Simulation summary

| formula | space group | system | observed | functional | computed band gap E_g [eV] |
|---|---|---|---|---|---|
| Mg₂Nb₂Ti | I4/mmm, No. 139 | at the lattice parameters of Mg₂Hf₂Ti | - | r2SCAN | 0.00 |
| BaHBrCl | Pm, No. 6 | external pressure of 1 GPa | - | HSE06 | 6.35 |
| Pt₆CdAg₃ | Pm, No. 6 | - | - | PBEsol | 0.00 |
| NaSe | P-1 | - | - | PBEsol | 0.92 |
| BaCd2O3 | P-3m1 | - | - | WC | 0.80 |
| cubic BaSnO3 | Pm-3m | - | band gap = 2.99 eV (cubic perovskite, single crystal, 297 K, indirect, optical transmission) | HSE06 | 2.61 |
| Ba2GeO4 | Fddd | - | - | HSE06 | 5.29 |
| CsSrF₃ (cesium strontium fluoride) | R3c, No. 161 | at the lattice parameters of CsBaF₃ | - | MVS | 7.04 |
| FeSi-type chromium monosilicide | - | - | band gap = 0 eV (metallic, no gap) | HSE06 | 0.00 |
| VWS₄ | Amm2, No. 38 | - | - | LDA | 0.00 |
| Cu₂GeS₂Te | Imm2, No. 44 | [010] axis strained uniaxially by -1% | - | HSE12s | 1.15 |
| PNO | P3₂, No. 145 | - | - | RS-DDH | 8.40 |